Simulation summary

When 6H-SiC (P6₃mc, no. 186) is calculated with GW (G₀W₀@PBE), the calculated bandgap energy is 2.9 eV. As measured, it has a band gap of 3.0 eV (6H, indirect).